DFT results

Calculations on the gas-phase protolysis Ir(acac)(cod) + N2H4 → Ir(NH2NH)(cod) + Hacac (Hacac: acetylacetone (enol), acac: acetylacetonate, cod: 1,5-cyclooctadiene) with transition-state theory with Eckart tunneling on r²SCAN-D4//ωB97X-D3(BJ) (remark: the same calculation in ωB97M-V missed its lab check on rates) yield a log10(k_∞/cm³ molecule⁻¹ s⁻¹) at 100 °C of -23.6, a log10(k_∞/cm³ molecule⁻¹ s⁻¹) at 200 °C of -21.6, a log10(k_∞/cm³ molecule⁻¹ s⁻¹) at 300 °C of -20.4 and a log10(k_∞/cm³ molecule⁻¹ s⁻¹) at 400 °C of -19.5.
With transition-state theory with Eckart tunneling on PW6B95-D3(BJ)//ωB97X-D3(BJ), we obtain for the gas-phase addition pathway from MoO2Br2 + SiH2Cl2 to MoO(SiH2ClO)Br2Cl (remark: not checked against measurements; may be far slower at low pressure) a log10(k_∞/cm³ molecule⁻¹ s⁻¹) at 100 °C of -24.8, a log10(k_∞/cm³ molecule⁻¹ s⁻¹) at 200 °C of -22.8, a log10(k_∞/cm³ molecule⁻¹ s⁻¹) at 300 °C of -21.5 and a log10(k_∞/cm³ molecule⁻¹ s⁻¹) at 400 °C of -20.5.